DFT results

| Crystal | Symmetry | Case | Method | Remark | (3+/2+) CTL above the VBM [eV] | (3+/2+) CTL below the CBM [eV] |
|---|---|---|---|---|---|---|
| bixbyite In2O3 | Ia-3 | N on O's site next to a vacancy of In, on the In site with 6 O neighbours at a mean 2.19 Å, net spin 1 μB at charge +3 and 0 μB at charge +2 | HISS | it has rearranged away from the named sites; one charge is never the lowest (negative U); the same atoms are lower as another defect; the host itself traps this carrier about as well; this method missed its lab check | 0.80 | 2.74 |